First-principles data

Crystal & Space group & Theory & Remark & net spin moment [μB/atom] \\
\hline
triclinic Ni11Mn2O13 & P-1, no. 2 & r²SCAN+U & - & 0.00 \\
rhombohedral RbLi2Sc3O6 & R3m, no. 160 & r²SCAN+rVV10 & - & 0.00 \\
rhombohedral CsLa3P2Se2 & R-3m, no. 166 & HSE06 & - & 0.00 \\
Cs3Na9(BO3)4 & P1 & r2SCAN & - & 0.00 \\
monoclinic Cu12Zn6Ge5PoSe24 & C2, no. 5 & HSE06 & - & 0.00 \\
Pd9B & P-31m & r2SCAN & the magnetic order is undecided & 0.07 \\
trigonal Y18MnMo5O36 & P-3, no. 147 & r²SCAN+U & the magnetic order is undecided & 0.12 \\
WS4 & C2/c & r²SCAN+rVV10 & - & 0.00 \\
rhombohedral ScZrC2 & R-3m, no. 166 & r2SCAN & - & 0.00 \\
tetragonal LuRh2B2 & I4/mmm, no. 139 & r2SCAN & - & 0.00 \\
tetragonal VBO4 & I-4, no. 82 & PBEsol & - & 0.00 \\
NaBa4Lu3H6O6 & P21/c & r2SCAN & - & 0.00 \\
tetragonal Ca3Ru4Si4 & I4/mmm, no. 139 & r2SCAN & - & 0.00 \\
monoclinic Zn8Sc3Ti10Ta3O40 & Pm, no. 6 & r2SCAN & - & 0.00 \\
alpha-Li2O & - & r²SCAN+rVV10 & - & 0.00 \\
CaV4O9 & P4/n & r²SCAN+U & the magnetic order is undecided & 0.00 \\